layer of atomic F on the Al-terminated θ-CuAl2(001) surface, F at a coverage of 9.6 × 10¹⁸ atoms m⁻²
functional: r2SCAN+rVV10 on rescaled rev-vdW-DF2 geometries
remark: the same calculation in rev-vdW-DF2 missed its lab check on pure metals; the layer reconstructs the surface, and other reconstructions may be lower
mean adsorption energy per F atom (F taken from gaseous HF minus ½ H2, negative if exothermic): -2.05 eV